First-principles data

PBE+D3 run on BiSbTe₃, atomically thin sheet, under an in-plane biaxial strain of -3% finished: hole mass (harmonic mean over directions) = 0.248 m_e, energy relative to the unstrained cell = 15.49 meV/atom, mean in-plane stress, positive in tension = -2.656 N/m
r2SCAN+rVV10 run on Zn2SeTe (space group P3m1) finished: hole mass (harmonic mean over directions) = 0.275 m_e, shear modulus (Hill average) = 26.34 GPa, Young's modulus (Hill average) = 68.68 GPa, elastic constant C11 = 95.33 GPa, elastic constant C12 = 43.49 GPa
revPBE+D3(BJ) run on theta-Al₂O₃ finished: hole mass (harmonic mean over directions) = 3.773 m_e
DFT-PBE run on Sr3HfTi2O9 (space group P4/mmm) finished: hole mass (harmonic mean over directions) = 1.520 m_e
DFT-PBE run on baddeleyite-type NbNO (remark: doubtful) finished: hole mass (harmonic mean over directions) = 1.237 m_e
vdW-DF-cx run on Li₂ZrWO₆ (space group R3), -1.5% (0001) biaxial strain finished: hole mass (harmonic mean over directions) = 1.998 m_e
PW91 run on PbAl₂ZrO₆ (space group R32) finished: hole mass (harmonic mean over directions) = 1.381 m_e
PW91 run on Ba₂ZrTiO₆ (space group P4/mmm), at 4 GPa (remark: doubtful) finished: hole mass (harmonic mean over directions) = 1.202 m_e
PBE+D3(BJ) run on GeSnS2Se2, sheet, +1.2% biaxial strain in its plane finished: hole mass (harmonic mean over directions) = 0.379 m_e, energy relative to the unstrained cell = 3.076 meV/atom, mean in-plane stress, positive in tension = 1.070 N/m
revTPSS run on PbCdSeTe (space group R3m) (remark: doubtful: the gap is so narrow that the bands may be inverted) finished: hole mass (harmonic mean over directions) = 0.446 m_e
GLLB-SC run on PbHgSe₂, atomically thin sheet, under an in-plane biaxial strain of -1.5% finished: hole mass (harmonic mean over directions) = 0.147 m_e
DFT (r2SCAN) run on CdCo2O4 (space group Pmmn) (remark: doubtful) finished: hole mass (harmonic mean over directions) = 3.448 m_e